Computed values

compound & space group & system & method & remark & result \\
\hline
Ca4Cu2S5O & C2/m & - & PBEsol & - & volume 18.8 Å³ per atom \\
hexagonal Pd1 Sn1 U1 & P6₃/mmc & - & optB86b-vdW & - & volume 20.3 Å³ per atom \\
Ag2NiGeSe4 & I-4 & spins alternating (110) planes & LDA & doubtful: it includes the strain energy of another functional's geometry & energy relative to the ferromagnetic start -8.89 meV per Ni atom \\
InGaAl3Sb5 & Cm & - & PBEsol & - & volume 30.2 Å³ per atom \\